## Nb5LaK2O15 (space group P4/mbm), under biaxial strain of -3.6% in the (001) plane, other dimensions fixed
PBEsol results
remark: without LO-TO splitting
top optical phonon: 983 cm-1

## Mo2W3Ta2 (space group R-3m), biaxially strained by +2% in the (0001) plane
EAM (force field) results
volume: 16.8 Å³/atom

## Ta4Cr3 (space group I4/mmm)
r2SCAN results
theoretical band gap: 0.00 eV

## Y12InSn3 (space group P4/mmm)
PBEsol results
volume: 26.9 Å³/atom

## Ca2SnO4 (calcium orthostannate) (space group Pbam), under biaxial strain of +3% in the (010) plane, other dimensions fixed
PBEsol+D3(BJ) results
energy relative to the unstrained cell: 21.62 meV/atom
mean in-plane stress, positive in tension: 8.319 GPa

## Nb4Ta5 (space group I4/mmm)
PET-OMat-S (machine-learned potential) results
shear modulus (Hill average): 20.21 GPa
Young's modulus (Hill average): 58.42 GPa
elastic constant C11: 226.9 GPa
elastic constant C12: 153.3 GPa
elastic constant C13: 153.2 GPa
elastic constant C33: 227.1 GPa

## beta-germanium(IV) nitride (space group P63/m), +3.6% shear, axes [1-100] and [11-20]
MS0 results
theoretical smallest direct gap: 2.608 eV

## Ni7W (space group Fm-3m)
PET-OMat-S (machine-learned potential) results
shear modulus (Hill average): 93.32 GPa
Young's modulus (Hill average): 245.0 GPa
elastic constant C11: 292.8 GPa
elastic constant C12: 180.5 GPa
elastic constant C44: 131.2 GPa
Poisson's ratio (Hill average): 0.313

## SrAu2Se2 (space group C2/c)
LDA (VWN) results
theoretical band gap: 0.39 eV

## TiAgCu4Co2 (space group Pmm2)
PBEsol results
density: 8.945 g/cm³
mean distance to the nearest neighbour: 2.489 Å
lattice constant a: 2.762 Å
lattice constant b: 3.349 Å
lattice constant c: 10.59 Å
mean distance from the Ti site to its 12 nearest neighbours: 2.578 Å

## anticotunnite lithia, uniaxially strained by +1.5% along [001]
PBEsol+D3(BJ) results
remark: doubtful: the differences between the cells may be largely numerical noise or rounding
mean electron mass: 0.75 m_e

## Ca3P2 (calcium phosphide) (space group P63/mmc)
GLLB-SC results
theoretical smallest direct gap: 3.591 eV